Calculated properties

At the BEEF-vdW level, Ni3Co2Pt in Pm, No. 6 (remark: doubtful: it includes the strain energy of another functional's geometry) shows a mixing energy relative to NiPt and NiCo in the P2/m structure of 6.712 meV atom⁻¹.